{"compound": "substitutional Fe on an Ga site with added H near the amorphous SiO2/amorphous InGaZnO4 interface", "system": "z = 2.6 Å into amorphous InGaZnO4, with z = 0 at interface 1", "method": "TASK", "remark": "one site in one model; one charge is only metastable; the glass itself may hold the carrier; not checked against measurements", "transition level above valence band of amorphous InGaZnO4 (+1/0) [eV]": 2.98}